Computed values

Compound	System	Theory	Remark	In 3d5/2 binding energy (referenced to the vacuum level of the adsorbate-free surface, calibrated to one measured line) [eV]
clean In2O3(111) (bixbyite, space group Ia-3)	surface In atom (bonded to 5 O, and to Cl of the adsorbate; 0.8 Å below the adsorbate-free surface's top heavy atom; one of 2 alike) beside reacted SiHCl3 (split into Cl2HSi (on O) and Cl (on In)), coverage = 0.56/nm2	r²SCAN ΔSCF on r²SCAN+rVV10 geometries	its lab check passed, but had no case like this; its calibration, in a metal, may not carry over; other products may be lower	449.34